DFT results

DFT-r2SCAN gives a free-standing 2D crystal of Ni3IrSe8 an electron work function of 5.50 eV. HISS predicts that the (101) surface of La4Ba2As3N2 [#139] (4.8 Å thick film) has an electron work function of 2.15 eV.